{"compound": "Zr-doped β-Ga2O3 (C2/m, 4.17% of Ga sites substituted, 1.6×10²¹ cm⁻³)", "system": "neutral dopants periodically arranged on C_s sites with 6-fold oxygen coordination, undoped lattice constants from r2SCAN, SOC omitted", "method": "HSE06 on r2SCAN geometries", "remark": "this method missed its lab check", "rise of the absorption edge (undoped host with as many electrons in rigid bands) [eV]": 1.395, "optical effective mass (undoped host with as many electrons in rigid bands) [m_e]": 0.466, "unscreened plasma energy (undoped host with as many electrons in rigid bands) [eV]": 2.17}
{"compound": "ZnO (P63mc) with Ga on 1.39% of the Zn sites (5.9×10²⁰ cm⁻³)", "system": "periodic array of neutral dopants, at the undoped r2SCAN lattice, no spin-orbit coupling", "method": "TASK on r2SCAN geometries", "remark": "the same calculation in HSE06 missed its lab check", "rise of the absorption edge (undoped host with as many electrons in rigid bands) [eV]": 0.882, "optical effective mass (undoped host with as many electrons in rigid bands) [m_e]": 0.398, "unscreened plasma energy (undoped host with as many electrons in rigid bands) [eV]": 1.43}
{"compound": "SnO2 (P42/mnm) with Ta on 4.17% of the Sn sites (1.1×10²¹ cm⁻³)", "system": "periodic array of neutral dopants, at the undoped r2SCAN lattice, no spin-orbit coupling", "method": "HSE06 on r2SCAN geometries", "remark": "this method missed its lab check", "rise of the absorption edge (undoped host with as many electrons in rigid bands) [eV]": 1.510, "optical effective mass (undoped host with as many electrons in rigid bands) [m_e]": 0.386, "unscreened plasma energy (undoped host with as many electrons in rigid bands) [eV]": 2.03}
{"compound": "GaAs (F-43m) with Ge on 6.25% of the As sites (1.4×10²¹ cm⁻³)", "system": "periodic array of neutral dopants, at the undoped r2SCAN lattice, no spin-orbit coupling", "method": "LAK on r2SCAN geometries", "remark": "the same calculation in HSE06 missed its lab check", "rise of the absorption edge [eV]": 0.511, "optical effective mass of the holes [m_e]": 0.439, "unscreened plasma energy [eV]": 2.08}
{"compound": "GaAs (F-43m) with Si on 3.12% of the As sites (6.9×10²⁰ cm⁻³)", "system": "periodic array of neutral dopants, at the undoped r2SCAN lattice, no spin-orbit coupling", "method": "LAK on r2SCAN geometries", "remark": "the same calculation in HSE06 missed its lab check", "rise of the absorption edge (undoped host with as many holes in rigid bands) [eV]": 0.415, "optical effective mass (undoped host with as many holes in rigid bands) [m_e]": 0.426, "unscreened plasma energy (undoped host with as many holes in rigid bands) [eV]": 1.49}
{"compound": "R3m InGaZnO4 with 25% of the Ga atoms replaced by Ta (3.1×10²¹ cm⁻³)", "system": "crystalline, separate Ga and Zn layers, periodic dopants (q = 0), undoped r2SCAN cell, w/o SOC", "method": "r2SCAN", "remark": "the same calculation in HSE06 missed its lab check; dopant states pin the Fermi level, so the carrier count is an estimate", "rise of the absorption edge (undoped host with as many electrons in rigid bands) [eV]": 2.207, "optical effective mass (undoped host with as many electrons in rigid bands) [m_e]": 0.685, "unscreened plasma energy (undoped host with as many electrons in rigid bands) [eV]": 2.80}
{"compound": "sulfur-doped InP (F-43m) with a dopant concentration of 6.1×10²⁰ atoms/cm³ (3.12% of the phosphorus replaced)", "system": "ordered doping with neutral centers, lattice parameters constrained to undoped r2SCAN+rVV10 values, excluding spin-orbit coupling", "method": "LAK on r2SCAN geometries", "remark": "the same calculation in HSE06 missed its lab check; the sampled k-points may miss some valleys", "rise of the absorption edge (undoped host with as many electrons in jellium) [eV]": 0.883, "optical effective mass (undoped host with as many electrons in jellium) [m_e]": 0.292, "unscreened plasma energy (undoped host with as many electrons in jellium) [eV]": 1.70}
{"compound": "hexagonal ZnO (P63mc) with Y substituting for 2.78% of the Zn atoms (1.2×10²¹ cm⁻³)", "system": "regularly spaced neutral dopants, constrained to the pristine r2SCAN cell, no SO coupling", "method": "HSE06 on r2SCAN geometries", "remark": "this method missed its lab check", "rise of the absorption edge (undoped host with as many electrons in rigid bands) [eV]": 1.320, "optical effective mass (undoped host with as many electrons in rigid bands) [m_e]": 0.447, "unscreened plasma energy (undoped host with as many electrons in rigid bands) [eV]": 1.90}
{"compound": "hexagonal ZnO (P63mc) with F substituting for 6.25% of the O atoms (2.6×10²¹ cm⁻³)", "system": "regularly spaced neutral dopants, constrained to the pristine r2SCAN cell, no SO coupling", "method": "TASK on r2SCAN geometries", "remark": "the same calculation in HSE06 missed its lab check", "rise of the absorption edge (undoped host with as many electrons in rigid bands) [eV]": 1.948, "optical effective mass (undoped host with as many electrons in rigid bands) [m_e]": 0.559, "unscreened plasma energy (undoped host with as many electrons in rigid bands) [eV]": 2.55}
{"compound": "diamond-structure Ge (Fd-3m) in which Bi replaces 0.781% of the atoms (N_Bi = 3.4×10²⁰ cm⁻³)", "system": "non-SOC calculation, ordered array of neutral impurities, host at its undoped r2SCAN lattice constants, conduction band edge defined at L", "method": "TASK on r2SCAN geometries", "remark": "the same calculation in HSE06 missed its lab check; the sampled k-points may miss some valleys", "rise of the absorption edge (undoped host with as many electrons in jellium) [eV]": 0.370, "optical effective mass (undoped host with as many electrons in jellium) [m_e]": 0.149, "unscreened plasma energy (undoped host with as many electrons in jellium) [eV]": 1.78}
{"compound": "Mg-doped GaN (P63mc, 1.39% of Ga sites substituted, 6.1×10²⁰ cm⁻³)", "system": "regularly spaced neutral dopants, constrained to the pristine r2SCAN cell, no SO coupling", "method": "r2SCAN", "remark": "the same calculation in HSE06 missed its lab check", "rise of the absorption edge [eV]": 0.163, "optical effective mass of the holes [m_e]": 1.59, "unscreened plasma energy [eV]": 0.727}
{"compound": "diamond-structure Ge (Fd-3m) in which In replaces 0.781% of the atoms (N_In = 3.4×10²⁰ cm⁻³)", "system": "non-SOC calculation, ordered array of neutral impurities, host at its undoped r2SCAN lattice constants, conduction band edge defined at L", "method": "TASK on r2SCAN geometries", "remark": "the same calculation in HSE06 missed its lab check", "rise of the absorption edge [eV]": 0.384, "optical effective mass of the holes [m_e]": 0.256, "unscreened plasma energy [eV]": 1.36}
{"compound": "F-43m InP with [Si_In] = 1.2×10²¹ cm⁻³ (6.25% of In sites)", "system": "ordered doping with neutral centers, lattice parameters constrained to undoped r2SCAN+rVV10 values, excluding spin-orbit coupling", "method": "HSE06 on r2SCAN geometries", "remark": "this method missed its lab check", "rise of the absorption edge (undoped host with as many electrons in rigid bands) [eV]": 1.220, "optical effective mass (undoped host with as many electrons in rigid bands) [m_e]": 0.293, "unscreened plasma energy (undoped host with as many electrons in rigid bands) [eV]": 2.40}
{"compound": "magnesium-doped GaAs (F-43m) with a dopant concentration of 3.4×10²⁰ atoms/cm³ (1.56% of the gallium replaced)", "system": "regularly spaced neutral dopants, constrained to the pristine r2SCAN cell, no SO coupling", "method": "LAK on r2SCAN geometries", "remark": "the same calculation in HSE06 missed its lab check", "rise of the absorption edge [eV]": 0.270, "optical effective mass of the holes [m_e]": 0.427, "unscreened plasma energy [eV]": 1.05}
{"compound": "R3m-structured InGaZnO4 with 7.7×10²⁰ Ti atoms per cubic centimeter in place of 6.25% of its Zn atoms", "system": "crystalline, separate Ga and Zn layers, periodic dopants (q = 0), undoped r2SCAN cell, w/o SOC", "method": "r2SCAN", "remark": "the same calculation in HSE06 missed its lab check", "rise of the absorption edge (undoped host with as many electrons in rigid bands) [eV]": 1.439, "optical effective mass (undoped host with as many electrons in rigid bands) [m_e]": 0.498, "unscreened plasma energy (undoped host with as many electrons in rigid bands) [eV]": 2.06}
{"compound": "β-Ga2O3 (C2/m) with Ge on 2.5% of the Ga sites (9.5×10²⁰ cm⁻³)", "system": "periodic array of neutral dopants, site beside 4 O, at the undoped r2SCAN lattice, site symmetry m, no spin-orbit coupling", "method": "LAK on r2SCAN geometries", "remark": "the same calculation in HSE06 missed its lab check; another form is close in energy, and other methods may prefer it", "rise of the absorption edge (undoped host with as many electrons in rigid bands) [eV]": 1.027, "optical effective mass (undoped host with as many electrons in rigid bands) [m_e]": 0.427, "unscreened plasma energy (undoped host with as many electrons in rigid bands) [eV]": 1.75}